Calculated properties

We ran r2SCAN + spin-orbit coupling + Boltzmann transport with a constant mean free path on HfCo<sub>3</sub>B<sub>2</sub> (space group P6/mmm, #191) (r2SCAN-optimized geometry) (remark: the same calculation in r2SCAN missed its lab check; the lattice has imaginary phonons at 295 K in one or more functionals; so anisotropic that a polycrystal's value can lie far from the mean) and found that its Hall carrier density at 295 K from the absolute value of the average Hall coefficient is 7.91 ×10²² cm⁻³ and its 295 K Hall mobility per nm of MFP is 0.659 cm2/V·s.
When theta-TaN (space group P-6m2) (r2SCAN structure) is calculated with r2SCAN + Boltzmann transport with a constant mean free path (remark: this method missed its lab check; its Fermi surface is small, so slight doping could change this greatly), the Hall carrier density at 295 K from the absolute value of the average Hall coefficient is 0.0505 ×10²² cm⁻³ and the 295 K Hall mobility per nm of MFP is 5.15 cm2/V·s.
When VRh (space group P4/mmm, #123) (r2SCAN-optimized geometry) is calculated with r2SCAN + spin-orbit coupling + Boltzmann transport with a constant mean free path (remark: the same calculation in r2SCAN missed its lab check; the lattice has imaginary phonons at 295 K in one or more functionals), the Hall carrier density at 295 K from the absolute value of the average Hall coefficient is 8.40 ×10²² cm⁻³ and the 295 K Hall mobility per nm of MFP is 1.42 cm2/V·s.
When Cu<sub>3</sub>SbS<sub>4</sub> (space group Pmn2<sub>1</sub>, #31) (r²SCAN geometry, cell setting with c < b < a) is calculated with r2SCAN + Boltzmann transport with a constant mean free path (remark: this method missed its lab check; its Fermi surface is small, so slight doping could change this greatly; it has a gap, or nearly one, in some functional, so may be no metal), the Hall carrier density at 295 K from the absolute value of the average Hall coefficient is 0.00615 ×10²² cm⁻³ and the 295 K Hall mobility per nm of MFP is 6.92 cm2/V·s.
We ran PBEsol + Boltzmann transport with a constant mean free path on BaAu<sub>5</sub> (space group P6/mmm, #191) (r2SCAN-optimized geometry) (remark: the same calculation in r2SCAN missed its lab check; so anisotropic that a polycrystal's value can lie far from the mean) and found that its Hall carrier density at 295 K from the absolute value of the average Hall coefficient is 4.97 ×10²² cm⁻³ and its 295 K Hall mobility per nm of MFP is 0.954 cm2/V·s.
When La<sub>5</sub>Ru<sub>3</sub>Al<sub>2</sub> (space group I2<sub>1</sub>3, #199) (r2SCAN-optimized geometry) is calculated with LAK + Boltzmann transport with a constant mean free path (remark: the same calculation in r2SCAN missed its lab check), the Hall carrier density at 295 K from the absolute value of the average Hall coefficient is 3.28 ×10²² cm⁻³ and the 295 K Hall mobility per nm of MFP is 0.620 cm2/V·s.
When Ga (space group Cmce, #64) (DFT-r2SCAN optimised structure, a<sub>0</sub> < c<sub>0</sub> < b<sub>0</sub>) is calculated with r2SCAN + Boltzmann transport with a constant mean free path (remark: this method missed its lab check; the bands' parts of the mean Hall coefficient nearly cancel, so unequal scattering could change even its sign; so anisotropic that a polycrystal's value can lie far from the mean), the Hall carrier density at 295 K from the absolute value of the average Hall coefficient is 11.9 ×10²² cm⁻³ and the 295 K Hall mobility per nm of MFP is 0.275 cm2/V·s.
We ran PBEsol + Boltzmann transport with a constant mean free path on Y<sub>3</sub>Pt<sub>2</sub>Ga<sub>9</sub> (space group Immm, #71) (r2SCAN-relaxed structure, a < b < c) (remark: the same calculation in r2SCAN missed its lab check; so anisotropic that a polycrystal's value can lie far from the mean) and found that its Hall carrier density at 295 K from the absolute value of the average Hall coefficient is 3.56 ×10²² cm⁻³ and its 295 K Hall mobility per nm of MFP is 0.862 cm2/V·s.
We ran PBEsol + Boltzmann transport with a constant mean free path on Hf<sub>5</sub>Sn<sub>4</sub> (space group P6<sub>3</sub>/mcm, #193) (r2SCAN-optimized geometry) (remark: the same calculation in r2SCAN missed its lab check; so anisotropic that a polycrystal's value can lie far from the mean) and found that its Hall carrier density at 295 K from the absolute value of the average Hall coefficient is 1.92 ×10²² cm⁻³ and its 295 K Hall mobility per nm of MFP is 1.40 cm2/V·s.
When NaPt<sub>3</sub>B (space group P6/mmm, #191) (r2SCAN-optimized geometry) is calculated with LAK + Boltzmann transport with a constant mean free path (remark: the same calculation in r2SCAN missed its lab check), the Hall carrier density at 295 K from the absolute value of the average Hall coefficient is 17.1 ×10²² cm⁻³ and the 295 K Hall mobility per nm of MFP is 0.271 cm2/V·s.
We ran r2SCAN + Boltzmann transport with a constant mean free path on In<sub>2</sub>Bi (space group P6<sub>3</sub>/mmc, #194) (r2SCAN-optimized geometry) (remark: this method missed its lab check; without dispersion, so weakly bound layers or chains may lie too far apart) and found that its Hall carrier density at 295 K from the absolute value of the average Hall coefficient is 1.51 ×10²² cm⁻³ and its 295 K Hall mobility per nm of MFP is 3.02 cm2/V·s.
When ZrNi<sub>4</sub>P<sub>2</sub> (space group P4<sub>2</sub>/mnm, #136) (r2SCAN-optimized geometry) is calculated with r2SCAN + Boltzmann transport with a constant mean free path (remark: this method missed its lab check), the Hall carrier density at 295 K from the absolute value of the average Hall coefficient is 8.62 ×10²² cm⁻³ and the 295 K Hall mobility per nm of MFP is 0.604 cm2/V·s.